Computed values

| crystal | space group | case | functional | result | measured |
|---|---|---|---|---|---|
| TiHf₂Si₆ | C222 | - | DFT-PBEsol | lattice parameter a 4.822 Å; b-axis lattice constant 8.431 Å; cell length c 6.724 Å | - |
| MoN | P63/mmc | - | DFT-PBEsol | lattice parameter a 2.831 Å; cell length c 11.30 Å; calculated density 9.308 g cm⁻³; mean distance to the closest neighbouring atom 2.146 Å; shortest nearest-neighbor distance 2.130 Å | MoN (hexagonal): density = 9.2 g/cm³ (298 K) |
| ordered CdS₀.₈Se₀.₂ | R3m | - | DFT-PBE | lattice parameter a 4.227 Å; cell length c 51.83 Å | - |
| CdSnSb₂ | P3m1 | - | DFT-PBEsol | lattice parameter a 4.605 Å; cell length c 7.494 Å | - |
| ordered HfSSe₀.₅Te₀.₅ | - | sheet | DFT-PBE | lattice parameter a 3.750 Å; b-axis lattice constant 6.500 Å; mean distance to the closest neighbouring atom 2.626 Å; vertical height h between the lowest and highest atoms 3.272 Å; mean Hf–neighbor distance (6 nearest neighbors) 2.672 Å | - |
| WMoS2Se2 | Cm | - | r2SCAN+D3(BJ) | lattice parameter a 12.77 Å; b-axis lattice constant 3.235 Å; cell length c 5.605 Å | - |
| spinel germanium(IV) nitride | - | Se-on-N substitution (Se_{N}), sublattice concentration 1/16 | DFT-PBEsol | lattice parameter a 8.400 Å; average distance from the dopant site to its 4 nearest neighbors 2.393 Å; change in cell volume per atom 6.349 % | - |
| diamond cubic silicon | Fd3̄m | P substitutional (P_{Si}), 6.25% P-doped | DFT-PBEsol | lattice parameter a 5.415 Å; average distance from the dopant site to its 4 nearest neighbors 2.359 Å; change in cell volume per atom -1.407 % | - |
| LaGd₃O₆ | Pm | - | DFT-PBE | lattice parameter a 6.012 Å; b-axis lattice constant 3.781 Å; cell length c 6.605 Å | - |
| Ag₂In₅ | C2/m | - | DFT (r2SCAN) | lattice parameter a 10.19 Å; b-axis lattice constant 4.430 Å; cell length c 7.196 Å | - |
| MgHfB₄ | Pmmm | Ti-on-Hf substitution (Ti_{Hf}), 25% Ti-doped | DFT (r2SCAN) | lattice parameter a 3.103 Å; b-axis lattice constant 3.444 Å; cell length c 5.350 Å; average distance from the dopant site to its 12 nearest neighbors 2.466 Å; change in cell volume per atom -1.736 % | - |
| SnGe3Si2N8 | Pm | - | DFT-PBE | lattice parameter a 8.021 Å; b-axis lattice constant 3.101 Å; cell length c 8.135 Å | - |
| CuInSe₂ (copper indium diselenide) | R3m | - | DFT-PBE | lattice parameter a 4.157 Å; cell length c 20.40 Å | - |
| Pb₃SSe₂ | C2/m | Ga-on-Pb substitution (Ga_{Pb}) (site 2 of 2), sublattice concentration 1/15 | DFT (r2SCAN) | lattice parameter a 7.453 Å; b-axis lattice constant 12.87 Å; cell length c 4.281 Å; average distance from the dopant site to its 6 nearest neighbors 3.005 Å; change in cell volume per atom -1.950 % | - |
| LaCu₂Sn₂ | P4/nmm | - | DFT (r2SCAN) | lattice parameter a 4.493 Å; cell length c 10.64 Å | a = 4.485, c = 10.523 Å (CaBe2Ge2 type) |
| HfSiC₂ | Cm | with -1.5% equibiaxial strain parallel to (112̄0) in the ordered crystal's frame | DFT-PBE | lattice parameter a 5.685 Å; b-axis lattice constant 3.370 Å; cell length c 10.87 Å | - |